amorphous SiCN:H dielectric whose H atomic fraction is 39% (represented by Si₃₆N₂₂C₂₈H₅₄), reaction Si-N + HF → Si-F + H-N of one molecule with one Si-N bond, one representative reaction site, r(Si–N) = 1.72 Å, first shell of attacked Si: 3 N + 1 C, of leaving N: 1 H + 2 Si, at 118° and 128° from the N–Si bond; r²SCAN+rVV10 (remark: barely checked against measurements; the glass is a bond-switching model; other bonds change too; probably about 0.2 eV too low, to judge by coupled cluster on molecules; the highest of 3 saddles; a higher saddle may lie on the way); transition-state energy (relative to the free gas and the empty glass) 0.62 eV; activation barrier (from the molecule's lowest state beside the bond) 1.02 eV
SiO₂/Si₀.₇₅Ge₀.₂₅(001) system with the in-plane lattice parameter fixed to that of Si, Si atom (bonded to 4 O at 1.59 to 1.73 Å; 2.4 Å from the defect's centre; 1.5 Å into the amorphous SiO2 from the interface) at interstitial H (charge +1; 1.4 Å into the amorphous SiO2 from the interface) in a stack; HSE06 ΔSCF (remark: atoms' shifts narrowly missed their lab check; one small model of the interface; the alloy is an ordered stand-in; the frozen core made Si's shifts 12% too large in test molecules; includes this model's interface dipole); core-level Si 2p binding-energy shift (relative to the mean line inside the Si0.75Ge0.25 without the defect) 5.08 eV